{"compound": "tetragonal Ca2Ni3IrSi4", "space_group": "P-4m2, No. 115", "method": "r2SCAN", "450 nm reflectance [%]": 45, "550 nm reflectance [%]": 55, "633 nm reflectance [%]": 59, "650 nm reflectance [%]": 60}
{"compound": "LaAu10Zn2", "space_group": "Fmmm", "method": "r2SCAN", "450 nm reflectance [%]": 51, "550 nm reflectance [%]": 70, "633 nm reflectance [%]": 73, "650 nm reflectance [%]": 74}
{"compound": "Zr2NiGa3", "space_group": "Cm", "method": "r2SCAN", "450 nm reflectance [%]": 48, "550 nm reflectance [%]": 47, "633 nm reflectance [%]": 47, "650 nm reflectance [%]": 48}
{"compound": "orthorhombic BaPd5As3", "space_group": "Cmcm, No. 63", "method": "r2SCAN", "450 nm reflectance [%]": 47, "550 nm reflectance [%]": 53, "633 nm reflectance [%]": 57, "650 nm reflectance [%]": 56}
{"compound": "hexagonal TiWP", "space_group": "P-62m, No. 189", "method": "r2SCAN", "450 nm reflectance [%]": 55, "550 nm reflectance [%]": 60, "633 nm reflectance [%]": 56, "650 nm reflectance [%]": 55}
{"compound": "trigonal AgGa8Al6", "space_group": "P-3, No. 147", "method": "r2SCAN", "450 nm reflectance [%]": 81, "550 nm reflectance [%]": 81, "633 nm reflectance [%]": 81, "650 nm reflectance [%]": 81}
{"compound": "tetragonal LaAuGe3", "space_group": "I4mm, No. 107", "method": "r2SCAN", "450 nm reflectance [%]": 64, "550 nm reflectance [%]": 65, "633 nm reflectance [%]": 67, "650 nm reflectance [%]": 67}
{"compound": "orthorhombic Lu7Ni2Te2", "space_group": "Imm2, No. 44", "method": "r2SCAN", "450 nm reflectance [%]": 43, "550 nm reflectance [%]": 42, "633 nm reflectance [%]": 46, "650 nm reflectance [%]": 46}
{"compound": "tetragonal Nb5GaAs2", "space_group": "I4/mcm, No. 140", "method": "r2SCAN", "450 nm reflectance [%]": 53, "550 nm reflectance [%]": 56, "633 nm reflectance [%]": 57, "650 nm reflectance [%]": 58}
{"compound": "cubic Pd2ZnAl", "space_group": "Fm-3m, No. 225", "method": "r2SCAN", "450 nm reflectance [%]": 34, "550 nm reflectance [%]": 62, "633 nm reflectance [%]": 82, "650 nm reflectance [%]": 85}
{"compound": "tetragonal Ru2Al3", "space_group": "I4/mmm, No. 139", "method": "r2SCAN", "450 nm reflectance [%]": 39, "550 nm reflectance [%]": 41, "633 nm reflectance [%]": 41, "650 nm reflectance [%]": 40}
{"compound": "tetragonal Ni2CuSb", "space_group": "I4/mmm, No. 139", "method": "r2SCAN", "450 nm reflectance [%]": 49, "550 nm reflectance [%]": 42, "633 nm reflectance [%]": 26, "650 nm reflectance [%]": 27}